{"formula": "Ta2Mo2CN3", "sg": "P3m1", "case": "neutral Mo vacancy (site 2 of 2), 32-atom cell, from the pure elements", "xc": "PET-MAD-S 1.6 (machine-learned potential)", "defect formation energy [eV]": 0.40}